DFT results

| crystal | symmetry | theory | formation energy [eV per atom] |
|---|---|---|---|
| Li3Zr2NbIrPt2Ga3 | Imm2, #44 | r²SCAN | -0.8 |